Simulation summary

AuCd-type MoPt(0 1 1) surface was studied in r²SCAN, where its surface energy equals 2.6 J/m2.
The (001) surface of DyGaO3 (space group Pnma) was studied in r²SCAN, where its surface energy equals 1.6 J/m2.
ZrRhCu2(1 1 6) surface (space group I4/mmm) was studied in r2SCAN+rVV10, where its surface energy equals 2.3 J/m2.
Within r2SCAN+rVV10, cubic boron arsenide(3 1 1) surface (space group F-43m) (remark: may be polar) is found to have a surface energy of 2.1 J/m2.
Within r²SCAN, Ti5O(3 1 1) surface (space group C2/c) is found to have a surface energy of 2.1 J/m2.
Within r²SCAN, Na2Pt4Sb3(1 1 0) surface (space group Cmce) is found to have a surface energy of 0.7 J/m2.
Within r2SCAN+rVV10, the (011) surface of PbTe3 (space group P21/m) is found to have a surface energy of 0.3 J/m2.
Al2CS(1 1 2) surface (space group I-42d) was studied in r²SCAN (remark: may be polar), where its surface energy equals 2.2 J/m2.
Within r²SCAN, SrMg2As2(10-11) surface (space group P-3m1) is found to have a surface energy of 0.6 J/m2.
Within r²SCAN, Ti3Co4Zn(02-21) surface (space group R-3m) is found to have a surface energy of 2.7 J/m2.
Within r²SCAN, the (10-14) surface of Hf2CN (space group R-3m) is found to have a surface energy of 1.7 J/m2.
Within r²SCAN, the (100) surface of alpha-NbO2 (space group I41/a) is found to have a surface energy of 1.0 J/m2.
Within r²SCAN, InTa3O9(1 0 -2) surface (space group P21/m) is found to have a surface energy of 0.8 J/m2.
Within r²SCAN, ScHf5Si4(1 2 0) surface (space group P4/m) is found to have a surface energy of 2.1 J/m2.
TbTiO3F(0 0 1) surface (space group C2/m) was studied in r²SCAN, where its surface energy equals 0.7 J/m2.
Within r²SCAN, the (111) surface of Sr2RuTaO6 (space group P21/c) is found to have a surface energy of 1.5 J/m2.